Computed values

HISS gives the (110) surface of Pt5PdZn4 (space group P4/mmm) (7.9 Å film) (remark: doubtful: it includes the strain energy of another functional's geometry) a surface energy of 1.77 J/m2. vdW-DF3-opt2 gives the Ca3Ir2Ge4 (010) surface (space group C2/m, No. 12) (film 8.6 angstroms in thickness) (remark: doubtful: it includes the strain energy of another functional's geometry) a surface energy of 1.14 J/m2. LDA gives the Mo3IrPt2 (100) surface (space group P2/m, No. 10) (film 4.9 angstroms in thickness) (remark: doubtful: it includes the strain energy of another functional's geometry) a surface energy of 2.88 J/m2. vdW-DF2 predicts that the (001) surface of LuBiO4 (space group P2/c) (10.8 Å film) (remark: doubtful: it includes the strain energy of another functional's geometry) has a surface energy of 0.99 J/m2.